{"compound": "TaMoTe4", "space_group": "Pmn21", "method": "optB86b-vdW", "net magnetic moment [μB per atom]": 0.00}
{"compound": "La3Ni2Ga3", "space_group": "Cmcm", "method": "r²SCAN", "mean ε2 of the transitions between bands from 800 to 2500 nm": 40.8, "mean absorption of a small sphere in water from 700 to 1350 nm [μm² per μm³]": 5.6, "mean absorption of a small sphere in water from 400 to 700 nm [μm² per μm³]": 17.8}